With GGA-PBE, we obtain for Pd2ZnCu3 (P-3m1) (remark: doubtful: it includes the strain energy of another functional's geometry) an energy of mixing from CuZn and CuPd in the Pm-3m structure of -62.10 meV/atom.